First-principles data

Task: estimate the r2SCAN+D3(BJ)-ATM result for zinc metagermanate (Amm2, No. 38) (+2.4% strain along the [010] axis, no transverse cell relaxation).
Answer: total energy per atom referenced to zero strain 6.464 meV per atom and stress along the uniaxial loading direction (positive for tension) 6.064 GPa

Q: What does r²SCAN give for 4H-carborundum (-1% biaxial strain parallel to (11-20))?
A: The total energy per atom referenced to zero strain is 3.836 meV per atom and the average in-plane stress (tensile positive) is -5.932 GPa.

Task: estimate the PET-OMat-S (machine-learned potential) result for Ag1 Al3 Ti2 (Cmmm, No. 65) ((010) in-plane biaxial strain of +1.5%, no out-of-plane cell relaxation).
Answer: total energy per atom referenced to zero strain 5.239 meV per atom and average in-plane stress (tensile positive) 3.300 GPa

Q: What does PET-OMat-S (machine-learned potential) give for B2 Ba2 Cd1 O6 (C2/m, No. 12) (uniaxial [010] strain of +3%)?
A: The total energy per atom referenced to zero strain is 6.574 meV per atom and the stress along the uniaxial loading direction (positive for tension) is 3.672 GPa.

Task: estimate the PET-OMat-S (machine-learned potential) result for Co4 Ge4 Zr3 (Immm, No. 71) (-2.4% biaxial strain parallel to (001)).
Answer: total energy per atom referenced to zero strain 19.08 meV per atom and average in-plane stress (tensile positive) -8.776 GPa

Task: estimate the MACE-MPA-0 (machine-learned potential) result for cadmium(II) telluride (uniaxial [110] strain of -1.6%).
Answer: total energy per atom referenced to zero strain 0.998 meV per atom and stress along the uniaxial loading direction (positive for tension) -0.546 GPa

Task: estimate the LDA result for gamma-indium(II) selenide (R3m, No. 160) (under +1.12% shear between [1-100] and [11-20]).
Answer: total energy per atom referenced to zero strain 0.263 meV per atom and shearing stress 0.264 GPa

Task: estimate the r²SCAN result for Ag2 Ba1 Ge1 S1 Se3 (P1, No. 1) (uniaxial [100] strain of +2%).
Answer: total energy per atom referenced to zero strain 1.271 meV per atom and stress along the uniaxial loading direction (positive for tension) 0.783 GPa